DFT results

Task: estimate the PBE0-D3(BJ)//ωB97X-D3(BJ) result for an intermediate of the gas-phase ligand transfer RhCl₃ + Al(N(CH₃)₂)3 → Rh(N(CH₃)₂)Cl₂ + Al(N(CH₃)₂)2Cl (spin multiplicity 1, containing both the breaking and the forming bonds) (remark: not checked against measurements; a ground state's spin is unsure).
Answer: ΔH(298 K) relative to separated reactants -359.0 kJ/mol